Within OFR2, SrZn<sub>2</sub>SnSi [I4mm, tetragonal] (remark: doubtful: it includes the strain energy of another functional's geometry) is found to have a heat of formation of -0.32 eV atom⁻¹.